According to PBE+U, Ba2GdRuO6 in #12 has a total magnetic moment per atom of 0.00 μ_B/atom.
At the DFT-PBE level, HfTiFe2H2 in Amm2 (+1.6% biaxial strain in the (001) plane, other dimensions held) (remark: doubtful) shows a total magnetic moment per atom of 0.09 μ_B/atom.